When a neutral Ge-site vacancy (site 2 of 4) in SiGe (P3m1) (in the germanium-rich limit, using a cell of 32 atoms) is calculated with MACE-MPA-0 (machine-learned potential), the E_form is 2.5 eV.